DFT results

hybrid DFT (HSE06) predicts that NH4Cu2F5·NH3 (No. 9) has a calculated least direct gap of 4.45 eV.
DFT (r2SCAN) gives LaFeGeSi (No. 63) a formation energy of -0.54 eV/atom.
DFT (r2SCAN) predicts that ZnGa2GeN4 (Cmc21) has a magnetic moment of 0.00 μB/atom.
r²SCAN+D4 predicts that the (0001) surface of SbAs (R-3m) has a surface energy of 0.16 J/m2.
r²SCAN+rVV10 gives BiInNbTe5 (P1) (remark: the magnetic order is undecided) a largest atomic moment of 0.66 μB, a magnetisation of 0.04 T, a size of the spin polarisation at Fermi level of 52 % and a lead of parallel spins over the best other order of 0.0 meV per magnetic atom.
DFT (r2SCAN) gives Cs2BaI4 (No. 5) a shear modulus of 6 GPa and a Young's modulus of 15 GPa.
DFT (r2SCAN) predicts that BaSc2O4 (No. 15) has a density of 4.94 g/cm³, an energy above competing phases of -1 meV/atom and a cohesive energy of 6.67 eV/atom.
r²SCAN+rVV10 predicts that SiNBr(0 1 0) (No. 29) has an ionization potential of 6.85 eV.
DFT (r2SCAN) predicts that SrNb2O5 (No. 4) has a formation energy of -3.01 eV/atom.
DFT (r2SCAN) predicts that NaAgCuAuS2 (No. 13) has a volume of 19.6 Å³/atom.
DFT (r2SCAN) predicts that a (01-12) slab of (CO2)3(Cl2) (No. 167) has a surface energy of 0.01 J/m2.
DFT (r2SCAN) predicts that Li4Be3O5(0 1 0) (No. 44) has a surface energy of 1.12 J/m2.
PBEsol+DMFT at 600 K with a fixed double counting, paramagnetic gives Y2V2Ge2C (No. 139) (double counting: fixed, bands: pbesol, kelvin: 600) a paramagnet's gap by DMFT of 0.0 eV, a mass enhancement by DMFT of 1.28, an electronic heat capacity coefficient γ by DMFT, per formula unit of 15.7 mJ/(mol K²), a paramagnet's largest lasting local moment along one axis by DMFT of 0.40 μB and a largest instantaneous local moment along one axis by DMFT of 1.86 μB.
DFT (r2SCAN) gives Sr2Ge2Si (No. 65) a volume of 27.9 Å³/atom.
r²SCAN+U gives CuRh2O4 (No. 62) a shear modulus of 68 GPa and a Young's modulus of 184 GPa.
r²SCAN+rVV10 predicts that Cd2AlAsS2 (Imm2) has a magnetic moment of 0.00 μB/atom.
HSEsol predicts that Fr2InCmCl6 (No. 225) has a volume of 36.7 Å³/atom.
r²SCAN+rVV10 gives Fr4SnTe4 (I-42m) a density of 5.40 g/cm³ and an energy above competing phases of 25 meV/atom.
DFT (r2SCAN) gives Y2Cr3Sn5 (No. 59) a density of 6.88 g/cm³, an energy above competing phases of 59 meV/atom, a cohesive energy of 3.83 eV/atom and a states at Fermi level of 0.41 per eV per atom.
r²SCAN+U gives nickel rhodite (No. 109) a density of 7.08 g/cm³ and an energy above competing phases of 50 meV/atom.
r²SCAN+rVV10 gives bismuth (No. 64) a formation energy of 0.04 eV/atom.
DFT (r2SCAN) predicts that Ni3SiH(2 1 0) (No. 221) (nonmagnetic calculation) has a surface energy of 1.60 J/m2.
DFT (r2SCAN) predicts that BiGaO3(0 0 1) (No. 26) (remark: may be polar) has a surface energy of 0.98 J/m2.
DFT (HSE06) predicts that Cu2Cd3O5 (No. 15) has a band gap of the HSE06 run from which G0W0 starts of 1.04 eV.